Simulation summary

Al3PAs2(010) surface (No. 44), t_film = 6.0 Å | HSE06@PBE | electron affinity: 4.83 eV
Bi2Te3, Te-site P (6-fold site) in a sheet, 1-in-21 replacement | optB86b-vdW | work function: 5.52 eV
SnSi2CGe2(100) surface (No. 44), t_film = 3.8 Å | DFT (PBEsol) | surface energy: 0.90 J/m²
hcp Ni(0001) surface, t_film = 8.2 Å | DFT-LDA | work function: 5.54 eV [expt.: Ni (Fm-3m): work function = 5.22 eV]
LaSi2TaO8(100) surface (No. 119), t_film = 3.4 Å | HSE06@PBE | ionization potential: 7.94 eV
KRbMn2F6 (No. 225) | HSE06 hybrid DFT (remark: not the ground state; doubtful: it includes the strain energy of another functional's geometry) | energy of mixing from RbMnF3 and KMnF3 in the Pm-3m structure: 0.956 meV/atom
Ba2MgInGe2 (Pmm2), Mn substituting for Mg, 1 in 4 | DFT (PBEsol) | substitution energy: 0.98 eV
purple plague (AuAl2) (Fm-3m) | DFT (PBE) | density of states within about 0.4 eV of the Fermi level: 0.320 states/eV per atom